{"compound": "orthorhombic Pt5GeSi3", "space_group": "Amm2", "system": "in the Pt5PdSi3 lattice", "method": "LDA", "density of states within about 0.2 eV of the Fermi level [states/eV per atom]": 0.344}
{"compound": "monoclinic InZn", "space_group": "C2/m", "method": "HISS+SOC", "density of states within about 0.2 eV of the Fermi level [states/eV per atom]": 0.279, "mean Fermi velocity [10⁵ m/s]": 15.76}
{"compound": "Ta2AuZn", "space_group": "Cmm2", "method": "HSEsol+SOC", "density of states within about 0.2 eV of the Fermi level [states/eV per atom]": 0.492, "mean Fermi velocity [10⁵ m/s]": 5.298}
{"compound": "tetragonal Pd3Au", "space_group": "I4/mmm", "system": "at 2 GPa", "method": "PBEsol", "density of states within about 0.2 eV of the Fermi level [states/eV per atom]": 1.576, "mean Fermi velocity [10⁵ m/s]": 2.467}
{"compound": "tetragonal Ti2RuZn", "space_group": "P4/mmm", "system": "-2% [001] uniaxial strain", "method": "r2SCAN", "density of states within about 0.2 eV of the Fermi level [states/eV per atom]": 0.394, "mean Fermi velocity [10⁵ m/s]": 3.472, "energy relative to the unstrained cell [meV/atom]": 2.474, "uniaxial stress, positive in tension [GPa]": -2.768}
{"compound": "Ti4TaCo5", "space_group": "P4/mmm", "method": "PBEsol", "density of states within about 0.2 eV of the Fermi level [states/eV per atom]": 0.997, "spin polarisation near the Fermi level [%]": 15.68, "largest spin moment on one atom [μB]": 0.809}
{"compound": "monoclinic TiTa4Mo", "space_group": "C2/m", "system": "uniaxial ε_[100] = +1.5%, ε⊥ = 0", "method": "r2SCAN+D3(BJ)-ATM+SOC", "density of states within about 0.2 eV of the Fermi level [states/eV per atom]": 1.232, "energy relative to the unstrained cell [meV/atom]": 3.432, "uniaxial stress, positive in tension [GPa]": 4.178}
{"compound": "cubic Ti3TaO", "space_group": "Pm-3m", "method": "r2SCAN", "density of states within about 0.2 eV of the Fermi level [states/eV per atom]": 0.535}